Computed values

At the DFT (r2SCAN) level, the (010) LaY5Sb6 surface (space group C2/m, No. 12) (film 19.6 angstroms in thickness) shows an E_vac − E_F of 4.05 eV.
At the DFT (r2SCAN) level, Na substituting for Mo (site 1 of 2) in MoN (space group P31c) (1 in 16) shows an energy of substitution of 1.02 eV.